Simulation summary

Q: What does PBEsol ΔSCF on HSE06 geometries give for a Ga atom (bonded to 3 N at 1.96 to 2.00 Å; 1.9 Å from the defect's centre; 6.1 Å into the Al0.25Ga0.75N from the interface at the N face (000-1) of GaN) at an N vacancy (charge 0; spin moment 1 μB; 6.1 Å into the Al0.25Ga0.75N from the interface at the Ga face (0001) of GaN) in a stack of pseudomorphic Al₀.₂₅Ga₀.₇₅N/GaN(0001) (remark: atoms' shifts narrowly missed their lab check; one small model of the interface; the alloy is an ordered stand-in; includes this model's interface dipole)?
A: The initial-state part of the Ga 2p shift (relative to the mean line inside the GaN without the defect) is 0.33 eV and the final-state (screening) part of the Ga 2p shift (relative to the mean line inside the GaN without the defect) is -0.53 eV.